According to GGA-PBEsol, GeSn5N8 (space group F-43m) has a lattice constant a of 8.917 angstrom, a mass per unit volume of 7.292 g/cc and an average distance from each atom to its closest neighbor of 2.055 angstrom.
At the rev-vdW-DF2 level, WMoSe2Te2 (space group P-6m2) (+1% equibiaxial strain in (0001)) shows a lattice constant a of 3.446 angstrom, a cell parameter along the c axis of 13.55 angstrom, a mass per unit volume of 8.258 g/cc, an average distance from each atom to its closest neighbor of 2.646 angstrom, a minimum distance from Se to its nearest neighbors of 2.577 angstrom and a longest Se–neighbour distance in the first coordination sphere of 2.577 angstrom.
According to r²SCAN, RuNi (space group R-3m) (+2% equibiaxial strain in (0001)) has a lattice constant a of 2.653 angstrom, a cell parameter along the c axis of 12.35 angstrom, a mass per unit volume of 10.57 g/cc, an average distance from each atom to its closest neighbor of 2.565 angstrom, a minimum distance from Ru to its nearest neighbors of 2.565 angstrom and a longest Ru–neighbour distance in the first coordination sphere of 2.653 angstrom.
At the GGA-PBE level, Ag2CuSn (space group Pmm2) (-2% equibiaxial strain in (001)) shows a lattice constant a of 4.624 angstrom, a b of 5.868 angstrom, a cell parameter along the c axis of 5.210 angstrom, a mass per unit volume of 9.351 g/cc, an average distance from each atom to its closest neighbor of 2.860 angstrom and a minimum distance from Cu to its nearest neighbors of 2.849 angstrom.
At the GGA-PBEsol level, CdMnSSe (space group Cm) (-1% equibiaxial strain in (001)) shows a lattice constant a of 14.98 angstrom, a b of 4.081 angstrom, a cell parameter along the c axis of 7.185 angstrom, a mass per unit volume of 4.747 g/cc, an average distance from each atom to its closest neighbor of 2.454 angstrom and a minimum distance from S to its nearest neighbors of 2.370 angstrom.
At the GGA-PBEsol level, TaWCo6 (space group P4/mmm) (-1.2% equibiaxial strain in (001)) shows a lattice constant a of 3.525 angstrom, a cell parameter along the c axis of 7.214 angstrom, a mass per unit volume of 13.31 g/cc, an average distance from each atom to its closest neighbor of 2.492 angstrom, a minimum distance from Ta to its nearest neighbors of 2.493 angstrom and a longest Ta–neighbour distance in the first coordination sphere of 2.552 angstrom.
According to GGA-PBE, rock-salt ScAs (space group Fm-3m) has a lattice constant a of 5.489 angstrom, a mass per unit volume of 4.814 g/cc and an average distance from each atom to its closest neighbor of 2.745 angstrom. Experiment gives it a = 5.49 Å (rock-salt).
According to GGA-PBE, Ge3N2P2 (space group Pm) (-1% equibiaxial strain in (001)) has a lattice constant a of 7.809 angstrom, a b of 3.240 angstrom, a cell parameter along the c axis of 9.305 angstrom, a mass per unit volume of 4.483 g/cc, an average distance from each atom to its closest neighbor of 2.025 angstrom and a minimum distance from P to its nearest neighbors of 2.228 angstrom.
At the GGA-PBEsol level, Lu4PdGe8 (space group Pmm2) (at 2.5 gigapascals) shows a lattice constant a of 3.863 angstrom, a b of 3.935 angstrom, a cell parameter along the c axis of 15.85 angstrom, a mass per unit volume of 9.560 g/cc, an average distance from each atom to its closest neighbor of 2.651 angstrom and a minimum distance from Pd to its nearest neighbors of 2.387 angstrom.
At the r²SCAN level, In5Bi3 (space group I4/mcm) shows a lattice constant a of 8.404 angstrom, a cell parameter along the c axis of 13.11 angstrom, a mass per unit volume of 8.617 g/cc, an average distance from each atom to its closest neighbor of 3.208 angstrom, a minimum distance from In to its nearest neighbors of 3.175 angstrom and a longest In–neighbour distance in the first coordination sphere of 3.886 angstrom. Experimentally, it has a = 8.544, c = 12.68 Å (tetragonal).
According to r²SCAN, BaSrTi2O6 (space group P4/mmm) (-0.5% equibiaxial strain in (110)) has a lattice constant a of 3.952 angstrom, a cell parameter along the c axis of 7.870 angstrom, a mass per unit volume of 5.629 g/cc, an average distance from each atom to its closest neighbor of 2.123 angstrom, a minimum distance from O to its nearest neighbors of 1.931 angstrom and a longest O–neighbour distance in the first coordination sphere of 2.004 angstrom.
At the r²SCAN level, Ca2HfSnO6 (space group Fm-3m) (at 4.5 gigapascals) shows a lattice constant a of 8.025 angstrom, a mass per unit volume of 6.084 g/cc and an average distance from each atom to its closest neighbor of 2.169 angstrom.
At the GGA-PBEsol level, GeSi3 (space group R3m) shows a lattice constant a of 3.881 angstrom, a cell parameter along the c axis of 75.98 angstrom, a mass per unit volume of 3.154 g/cc, an average distance from each atom to its closest neighbor of 2.361 angstrom, a minimum distance from Si to its nearest neighbors of 2.344 angstrom and a longest Si–neighbour distance in the first coordination sphere of 2.403 angstrom.
At the GGA-PBEsol level, Ba2ZrTiS6 (space group P-3m1) (-2.4% equibiaxial strain in (11-20)) shows a lattice constant a of 6.625 angstrom, a cell parameter along the c axis of 5.830 angstrom, a mass per unit volume of 4.457 g/cc, an average distance from each atom to its closest neighbor of 2.608 angstrom, a minimum distance from S to its nearest neighbors of 2.416 angstrom and a longest S–neighbour distance in the first coordination sphere of 2.515 angstrom.
At the GGA-PBE level, Au2PbPSb (space group Amm2) shows a lattice constant a of 12.09 angstrom, a b of 3.616 angstrom, a cell parameter along the c axis of 12.18 angstrom, a mass per unit volume of 9.401 g/cc, an average distance from each atom to its closest neighbor of 2.524 angstrom and a minimum distance from Sb to its nearest neighbors of 2.528 angstrom.
According to PBE+U, Eu3B2Se6 (space group C2/c) has a lattice constant a of 10.61 angstrom, a b of 6.976 angstrom, a cell parameter along the c axis of 16.25 angstrom and a β (conventional cell) of 103.0 deg.